Calculated properties

one added water molecule, intact or split into two hydroxyls, in amorphous In-Zn oxide (In:Zn = 5:1), at a site beside a void where it rests at charge 0 as two hydroxyls, with O bonded to Zn at 2.00 Å, In at 2.27 Å, In at 2.28 Å, and O bonded to Zn at 2.10 Å, In at 2.20 Å, In at 2.22 Å by r2SCAN (remark: a learned potential made the glass; not checked against measurements, and a related check on crystals missed; one site in one model; includes a lasting rearrangement of the glass) => energy as two hydroxyls less that as the whole molecule -0.68 eV
single H2O inserted as an intact molecule or an OH pair into a low-density (5.53 g/cm³) a-InGaZnO₄ model, average over sites adjacent to voids by HSE06 (relaxed in HSE06) (remark: a learned potential made the glass; not checked against measurements, and a related check on crystals missed) => energy as two hydroxyls less that as the whole molecule -0.41 eV